monoclinic hafnium dioxide in P2₁/c, #14, Hf-site Pd (Pd(Hf)), net magnetization 0 μB (q = 0), 1 μB (q = -1) | HISS | ΔQ (0/-1) 2.23 amu^½ Å | largest atomic displacement between the 0 and -1 charge states 0.24 Å